1. Y4CBiSb [Cmcm]: PBEsol volume per atom 25 Å3/atom
2. Cs2TlRuF6 [Fm-3m], (110) slab, 9.8 Å film: r2SCAN+D3(BJ)-ATM magnetic moment per atom 0.1 μ_B/atom
3. TaNb4Ti2C7 [R-3m], N(C) (next to 6 Ti), 4.76% N: r2SCAN unit cell dimension a 3.137 Å, c lattice constant 53.73 Å, average nearest-neighbor distance at the 6-coordinate dopant site 2.191 Å, relative variation of the volume per atom -0.297 %
4. pyrochlore europium hafnate, neutral v(Eu), 44-atom cell: HSE06 cell spin magnetic moment 39 μ_B, maximum site-projected spin moment 5.971 μ_B
5. BaSrCoWO6 [F-43m], neutral W vacancy, 40-atom cell, from the pure elements: r2SCAN (remark: not the ground state; doubtful: the run may have ended in a false, metastable or unconverged electronic or spin state) defect formation energy 7.8 eV
6. lithium ozonide [Imm2], (010) slab, 7.5 Å film: PBEsol density of states within about 0.2 eV of the Fermi energy 0.197 states/eV per atom
7. AuInTe4 [P-1]: OFR2 density of states within about 0.4 eV of the Fermi energy 0.409 states/eV per atom
8. MgHgTe2 [I-42d], (110) surface, 11.4 Å film: LDA VBM depth below vacuum 5.5 eV
9. YGaGe [P3m1]: HSE06 calculated band-gap energy 0.0 eV
10. Sc2GaAlN4 [I-4], neutral v(Al), 32-atom cell, from the pure elements: r2SCAN defect formation energy 10.0 eV
11. rutile hafnium oxide, neutral v(O), 24-atom cell, Hf-rich: PBEsol defect formation energy 1.7 eV
12. Ti9ZnIn2 [P4/mmm], neutral Zn(Ti) (site 2 of 4), 24-atom cell: r2SCAN average outward movement of the atoms coordinating the defect site -0.008 Å, maximum host-atom displacement 0.042 Å
13. TiTaO4 [P2/c], (010) slab, 11.3 Å film: r2SCAN+D3(BJ)-ATM VBM depth below vacuum 4.2 eV
14. Ga3AlP4 [I-42m], In substituting for Ga (site 2 of 2), 1 in 15: PET-OMat-S (machine-learned potential) energy of substitution 0.5 eV
15. Mg2Ni3P [P6_3/mmc], (10-10) slab, 12.7 Å film: BEEF-vdW (remark: doubtful: it includes the strain energy of another functional's geometry) specific surface energy 1.5 J/m2
16. Rb3KNa2Bi2 [P3m1], Se substituting for Bi (site 1 of 2), 1 in 8: PBEsol energy of substitution -1.0 eV